Simulation summary

We ran DFT-HSE06 on interstitial F next to interstitial F in InGaZnO4 in P2/m (Ga and Zn ordered in rows, charge -1, spin 1/2, about Cs symmetry, nucleus: In with 6 O at 2.14 to 2.24 Å, 3.12 Å from the atom with the most spin) (remark: this charge is never the stable one; the isotropic part lacks core polarization) and found that its A(¹¹⁵In) principal value (smallest in magnitude) is -16.2 MHz, its A(¹¹⁵In) principal value (second largest in magnitude) is -17.3 MHz and its principal ¹¹⁵In hyperfine coupling constant of largest magnitude is -18.6 MHz.

We ran DFT-HSE06 on interstitial N in bixbyite indium oxide (charge +1, spin 1, about C1 symmetry, nucleus: In with 5 O at 2.08 to 2.20 Å and 1 N at 2.25 Å, 2.25 Å from the atom with the most spin) (remark: the isotropic part lacks core polarization) and found that its A(¹¹⁵In) principal value (smallest in magnitude) is 6.94 MHz, its A(¹¹⁵In) principal value (second largest in magnitude) is 7.93 MHz and its principal ¹¹⁵In hyperfine coupling constant of largest magnitude is 39.8 MHz.

We ran DFT-HSE06 on a vacancy of In in zinc-blende InP in F-43m (charge -2, spin 1/2, about C3v symmetry, nucleus: In with 4 P at 2.55 to 2.58 Å, 2.56 Å from the atom with the most spin, mean of 3 alike) (remark: the isotropic part lacks core polarization) and found that its A(¹¹⁵In) principal value (smallest in magnitude) is -89.4 MHz, its A(¹¹⁵In) principal value (second largest in magnitude) is -93.5 MHz and its principal ¹¹⁵In hyperfine coupling constant of largest magnitude is -99.0 MHz.

When In on Si's site next to interstitial Fe in diamond cubic Si in Fd-3m (charge +1, spin 2, about Cs symmetry, nucleus: In with 4 Si at 2.50 to 2.65 Å and 1 Fe at 2.77 Å, part of the defect, 2.77 Å from the atom with the most spin) is calculated with DFT-HSE06 (remark: the isotropic part lacks core polarization), the A(¹¹⁵In) principal value (smallest in magnitude) is -20.1 MHz, the A(¹¹⁵In) principal value (second largest in magnitude) is 26.5 MHz and the principal ¹¹⁵In hyperfine coupling constant of largest magnitude is -28.6 MHz.

We ran DFT-HSE06 on substitutional In on the Hf site in monoclinic hafnium oxide (charge +1, spin 1, about C1 symmetry, nucleus: In with 7 O at 2.08 to 2.50 Å, part of the defect, 2.21 Å from the atom with the most spin) (remark: a lower, rearranged state exists; the isotropic part lacks core polarization) and found that its A(¹¹⁵In) principal value (smallest in magnitude) is -102 MHz, its A(¹¹⁵In) principal value (second largest in magnitude) is -106 MHz and its principal ¹¹⁵In hyperfine coupling constant of largest magnitude is -108 MHz.